Calculated properties

According to DFT (r2SCAN), the chromium iron boride CrFeB (space group Pnma) has an average volume per atom of 9.3 A^3/atom.
According to r2SCAN+U, the barium dysprosium cobalt oxide BaDyCo4O7 (space group Cmc21) has an average volume per atom of 13.7 A^3/atom.